Simulation summary

compound	system	theory	remark	strain energy relative to the stress-free cell [meV per formula unit]	mean in-plane stress (positive if tensile) [GPa]
r-TiO2 (rutile phase)	I212121 film in (001) orientation, strained 0% along both in-plane directions	GGA-PBEsol	not checked against measurements; its symmetry isn't settled	0.0	0.0
perovskite BaSnO3	(001) film at -1% biaxial strain, space group I4/mcm	GGA-PBEsol	not checked against measurements; functionals give different space groups	10.5	-2.7